First-principles data

Crystal & Case & Theory & Remark & Core-level In 3d5/2 binding energy (from the vacuum level of the adsorbate-free surface, calibrated to one measured line) [eV] \\
\hline
bare InP(110) surface & surface In atom (bonded to 3 P, and to C of the adsorbate; level with the adsorbate-free surface's top heavy atom) beside the adsorbed product of the step ZnEt2 → ZnEt* + Et*, adsorbate coverage of 0.68 per nm² & r2SCAN ΔSCF on r2SCAN+rVV10 geometries & its lab check passed, but had no case like this; its calibration, in a metal, may not carry over; the product may have lower forms & 448.88 \\